Calculated properties

surface-chlorinated monoclinic HfO2(-111), Cl coverage 2.3 terminal + 6.9 bridging per nm², recoil ejection of O from the surface, O atom 2.20 Å below the topmost atom, with 3 O-Hf bonds to the surface, recoil along the outward surface normal, 1.31 nm² cell, 0 K | r²SCAN | average O-Hf bond length to the surface before the kick: 2.03 angstrom | q_Bader of the kicked O (before the kick): -1.25 e | average Bader charge on the bonded Hf neighbours prior to recoil: 2.57 e